Simulation summary

Task: estimate the transition-state theory on r2SCAN+rVV10 result for the reaction N-AlCl2* + NH3 → N-AlCl(NH2)* + HCl (co-reactant's ligand exchange; following N-H* + AlCl3 → N-AlCl2* + HCl; the grafted Al is bonded to one N and two NH2 of the surface) on β-Si3N4(0001) surface with 6.0 NH2/nm² and 6.0 NH/nm² (1.50 nm² slab cell) (remark: this method missed its lab check on barriers; the products lie above the transition state).
Answer: log10 of the rate of crossing the barrier in s⁻¹ (from the gas at 1 Torr, per free site, 100 °C) -3.0, log10 of the rate of crossing the barrier in s⁻¹ (from the gas at 1 Torr, per free site, 200 °C) -1.8, log10 of the rate of crossing the barrier in s⁻¹ (from the gas at 1 Torr, per free site, 300 °C) -1.1, log10 of the rate of crossing the barrier in s⁻¹ (from the gas at 1 Torr, per free site, 400 °C) -0.5, log10 of the rate constant of crossing the barrier in s⁻¹ (from an intermediate, 100 °C) 1.8 and log10 of the rate constant of crossing the barrier in s⁻¹ (from an intermediate, 200 °C) 4.1

Q: What does scalar-relativistic r2SCAN give for an isolated neutral Zn–In atom pair (lowest-energy state found, separate α and β spatial orbitals)?
A: The net number of unpaired spins (2.2 Å apart) is 1, the net number of unpaired spins (2.4 Å apart) is 1 and the net number of unpaired spins (2.6 Å apart) is 1.

Q: What does transition-state theory on HSE06-D3(BJ)//r2SCAN+rVV10 give for RuO4 adsorbed on a full inhibitor layer of trimethoxy(propyl)silane (bound by Si(nPr)(OMe)3 + H* → SiC5H13O2* + CH4O; 2.8 per nm²) on OH-terminated amorphous SiO2 (4.1 OH nm⁻²) (lateral cell area: 1.45 nm²) (remark: not checked against measurements; one patch of a glass that a learned potential made; the slab has a lower form; with estimated vibrations)?
A: The Arrhenius activation energy of molecular desorption (250 °C) is 0.27 eV, the log10 of the rate constant of molecular desorption in s⁻¹ (150 °C) is 12.2 and the log10 of the rate constant of molecular desorption in s⁻¹ (250 °C) is 12.8.

Task: estimate the ωB97X-D3(BJ) result for gaseous TaH2F⁻ (quartet, anion of: fluorodihydridotantalum) (remark: a ground state's spin is unsure).
Answer: Hirshfeld charge on the Ta atom -0.19 e, Hirshfeld charge on each H atom -0.24 e, Hirshfeld charge on the F atom -0.32 e, Hirshfeld spin population on the Ta atom 2.82, Hirshfeld spin population on each H atom 0.07 and Hirshfeld spin population on the F atom 0.04